DFT results

(110)Si/SiO2 structure, Si atom (bonded to 4 Si at 2.36 to 2.64 Å; 2.1 Å from the defect's centre; 6.9 Å into the Si from the interface) at a Si vacancy (charge -2; 6.7 Å into the Si from the interface) in a stack by HSE06 ΔSCF (remark: atoms' shifts narrowly missed their lab check; one small model of the interface; the frozen core made Si's shifts 12% too large in test molecules) => core-level Si 2p binding-energy shift (relative to the mean line inside the Si without the defect) -1.00 eV